crystal, system, method, remark, initial-state Zn 1s core-level shift (CLS) from the mean Zn binding energy in the defect-free film [eV], "Zn 1s binding energy shift in the initial-state approximation, relative to the same atom without the defect [eV]"
amorphous oxide with a metal composition of In:Ga:Zn = 1:1:2, "Zn atom (bonded to 4 O; 2.41 Å from the defect) at an O vacancy with one H 2.4 Å away (charge -1; as H on metal; the missing O was bonded to 1 In, 1 Ga and 2 Zn; the metals nearest to the vacant site are Zn at 1.5 Å, Zn at 1.6 Å, In at 2.0 Å, Ga at 3.0 Å and Ga at 3.6 Å)", DFT (r2SCAN), "not checked against measurements; a learned potential made the glass; it may ionize in a larger cell; metals trap two of the electrons, and in HSE06 such forms are almost never as stable as charge +1; includes a lasting rearrangement of the glass; without the cell's charged background, about 0.2 eV higher per unit of positive charge; with the core hole its sign may differ", 0.21, -0.11
amorphous Ga-Zn-O with Ga:Zn = 1:2, "Zn atom (bonded to 3 O; to 4 O without the defect; 2.49 Å from the defect) at an O vacancy (charge +2; the missing O was bonded to 1 Ga and 3 Zn; nearest metals Zn at 2.5 Å, Zn at 2.7 Å, Zn at 2.8 Å, Zn at 2.9 Å and Ga at 3.0 Å)", DFT (r2SCAN), "not checked against measurements; a learned potential made the glass; includes a lasting rearrangement of the glass; without the cell's charged background, about 0.2 eV higher per unit of positive charge; with the core hole its sign may differ", 0.10, -0.14
amorphous oxide with a metal composition of In:Ga:Zn = 2:1:3, "Zn atom (bonded to 4 O; 3.22 Å from the defect) at an O vacancy holding one H (charge -1; as H on metal; the missing O was bonded to 2 In and 2 Zn; nearest metals Zn at 1.5 Å, In at 1.7 Å, Zn at 2.1 Å, In at 2.5 Å and In at 3.5 Å)", DFT (r2SCAN), "not checked against measurements; a learned potential made the glass; it may ionize in a larger cell; metals trap two of the electrons, and in HSE06 such forms are almost never as stable as charge +1; without the cell's charged background, about 0.2 eV higher per unit of positive charge; with the core hole its sign may differ", 0.04, -0.02
amorphous oxide with a metal composition of In:Ga:Zn = 1:3:6, "Zn atom (bonded to 4 O; 3.60 Å from the defect) at an O vacancy (charge 0; the missing O was bonded to 2 Ga and 1 Zn; nearest metals Ga at 1.0 Å, Ga at 2.0 Å, Zn at 2.4 Å, Zn at 3.1 Å and Zn at 3.6 Å)", DFT (r2SCAN), not checked against measurements; a learned potential made the glass; with the core hole its sign may differ, -0.32, -0.33
amorphous In-Zn-O with In:Zn = 1:5, "Zn atom (bonded to 4 O; 3.04 Å from the defect) at interstitial H (charge -1; as a hydroxyl; nearest metals Zn at 2.3 Å, Zn at 2.5 Å, Zn at 2.5 Å, Zn at 2.5 Å and In at 2.8 Å)", DFT (r2SCAN), "not checked against measurements; a learned potential made the glass; it may ionize in a larger cell; metals trap two of the electrons, and in HSE06 such forms are almost never as stable as charge +1; includes a lasting rearrangement of the glass; without the cell's charged background, about 0.2 eV higher per unit of positive charge; with the core hole its sign may differ", -0.24, -0.16
"InGaZnO₄ (amorphous, low density, 5.24 g/cm³)", "Zn atom (with a share of the trapped electrons; neighbours O at 1.92 and 2.05 Å; H at 1.81 Å; nearest metal In at 2.54 Å; 1.25 Å from the defect) at an O vacancy with one H 2.5 Å away (charge -1; as H on metal; the missing O was bonded to 1 In and 2 Zn; the metals nearest to the vacant site are Zn at 1.2 Å, In at 1.9 Å, Zn at 2.8 Å, Ga at 3.1 Å and Ga at 3.4 Å)", DFT (r2SCAN), "not checked against measurements; a learned potential made the glass; metals trap two of the electrons, and in HSE06 such forms are almost never as stable as charge +1; without the cell's charged background, about 0.2 eV higher per unit of positive charge; with the core hole its sign may differ", 1.06, 1.00